DFT results

[r²SCAN+rVV10] parallel bilayer of HfS2 with its upper layer shifted 5/6 of the cell's long diagonal from AbC CaB stacking, sites lettered from the bottom, anions in capitals, AbC AbC is at 1/3 (remark: not checked against measurements): energy relative to AbC AbC stacking = 49.58 meV per unit cell, interlayer spacing between the facing atomic planes = 3.381 Å
[optB86b-vdW] parallel bilayer of SnSe2 on ZrSe2 in AbC CaB stacking, bottom-up stacking notation, uppercase anions, strained into a commensurate 1×1 cell (remark: not checked against measurements; sensitive to the choice of valence shells): energy relative to AbC AbC stacking = 90.40 meV per unit cell, interlayer spacing between the facing atomic planes = 3.632 Å
[r²SCAN+rVV10] parallel bilayer of SnSe2 on HfSe2 with its upper layer shifted 1/6 of the cell's long diagonal from AbC CaB stacking, sites lettered from the bottom, anions in capitals, strained to a common lattice, AbC AbC is at 1/3 (remark: not checked against measurements): energy relative to AbC AbC stacking = 50.35 meV per unit cell, interlayer spacing between the facing atomic planes = 3.511 Å, electrostatic potential step (vacuum above minus below) = 39.5 mV
[r²SCAN+rVV10] parallel bilayer of PtS2 in AbC CaB stacking, stacking listed bottom to top, anions in uppercase (remark: not checked against measurements): energy relative to AbC AbC stacking = 100.16 meV per unit cell, interlayer spacing between the facing atomic planes = 3.721 Å
[HSE06-D3(BJ) on r²SCAN+rVV10 geometries] parallel bilayer of HfSe2 in AbC CaB stacking, stacking listed bottom to top, anions in uppercase (remark: not checked against measurements; sensitive to the layer spacing, which this method didn't relax): energy relative to AbC AbC stacking = 137.07 meV per unit cell
[r²SCAN+rVV10] a parallel bilayer of SnS2 on ZrS2 with its upper layer shifted 5/6 of the cell's long diagonal from AbC CaB stacking, sites lettered from the bottom, anions in capitals, strained to a common lattice, AbC AbC is at 1/3 (remark: not checked against measurements): energy relative to AbC AbC stacking = 49.64 meV per unit cell, interlayer spacing between the facing atomic planes = 3.406 Å, electrostatic potential step (vacuum above minus below) = 60.7 mV
[r²SCAN+rVV10] parallel bilayer of SnS2 with its upper layer shifted 5/12 of the cell's long diagonal from AbC CaB stacking, sites lettered from the bottom, anions in capitals, AbC AbC is at 1/3 (remark: not checked against measurements): energy relative to AbC AbC stacking = 9.89 meV per unit cell, interlayer spacing between the facing atomic planes = 3.138 Å
[rev-vdW-DF2] parallel bilayer of PtSe2 midway between AbC AbC and AbC BcA stacking, stacking listed bottom to top, anions in uppercase (remark: not checked against measurements; sensitive to the choice of valence shells): energy relative to AbC AbC stacking = 60.06 meV per unit cell, interlayer spacing between the facing atomic planes = 3.030 Å